First-principles data

Q: What does GGA-PBEsol give for Mn$_{2}$FeZn$_{3}$ (P4/mmm, no. 123) (remark: not the ground state)?
A: The density of states within about 0.4 eV of the Fermi energy is 0.799 states/eV per atom, the degree of spin polarisation around E$_{F}$ is -12.90 % and the highest spin magnetic moment among all atomic sites is 2.739 Bohr magnetons.

Task: estimate the BEEF-vdW result for HfCuGa$_{2}$ (Cmcm, no. 63).
Answer: calculated band gap 0.00 eV

Task: estimate the r²SCAN result for ZnPbHg$_{4}$S$_{2}$Se$_{4}$ (Cm, no. 8).
Answer: calculated band gap 0.69 eV

Q: What does MACE-MPA-0+D3(BJ) (machine-learned potential) give for NaLi2Rh3O6 (R-3)?
A: The bulk modulus B is 107 GPa.

Q: What does r²SCAN give for Lu2O (P-3m1)?
A: The volume is 18.5 Å3/atom.

Q: What does GGA-PBEsol give for HfSiO4 (F-43m) (+1.2% uniaxial strain along [110])?
A: The strain-induced change in total energy is 0.622 meV/atom and the stress along the uniaxial loading direction (positive for tension) is 0.780 GPa.

Q: What does GGA-PBEsol give for CoNi$_{4}$ (R$\bar{3}$m, no. 166)?
A: The calculated band gap is 0.00 eV.

Q: What does mTASK give for BaAgAlF$_{6}$ (P312, no. 149)?
A: The median optical transition energy is 20.33 eV.